First-principles data

We ran hybrid DFT (HSE06) on VIr (P4/mmm) (on the lattice of VNi) and found that its minimum optical phonon frequency ω$_{min}$ at the Γ point (imaginary modes negative) is 248.4 cm-1. We ran optB88-vdW on Zn$_{3}$AuPd$_{2}$ (P4/mmm) and found that its formation energy per atom is -0.5 eV atom⁻¹. When Pd$_{2}$HfSi$_{2}$ (I4/mmm) is calculated with DFT-PBEsol (remark: without LO-TO splitting), the highest phonon wavenumber at q = 0 (without LO–TO splitting) is 551 cm-1. We ran DFT (r2SCAN) on Zn$_{3}$Al (R$\bar{3}$m) (+1.5% biaxial strain in the (0001) plane) and found that its electronic density of states near the Fermi level (within about 0.2 eV) is 0.273 states/eV per atom and its average Fermi velocity is 14.35 10⁵ m/s. When K3RbMg4Bi4 (I4mm) is calculated with DFT-PBEsol, the electron effective mass is 0.06 m_e. When Cu$_{3}$AuMg$_{4}$ (P4/mmm) is calculated with DFT (r2SCAN), the cell volume per atom is 16 Å3/atom. When V$_{6}$CN$_{2}$ (P$\bar{3}$1m) is calculated with DFT (r2SCAN), the electronic density of states near the Fermi level (within about 0.2 eV) is 0.488 states/eV per atom. When orthorhombic SnAg$_{3}$ (+1.5% uniaxial strain along [010]) is calculated with hybrid DFT (HSE06), the computed band-gap energy is 0.0 eV. In the lab, unstrained SnAg3 (Pmmn) shows a band gap of 0 eV (a metal, no gap).